DFT results

r2SCAN run on In3Mn2Zr3 (P-62m) finished: states at the Fermi level = 0.46 per eV per atom
r2SCAN+rVV10 shifted to the HSE06 gap run on RuKCs2Cl6 (Fm-3m) finished: direct absorption at 589 nm = 0.00 per μm, efficiency of an ideal solar cell 0.5 μm thick by direct absorption = 5.7 %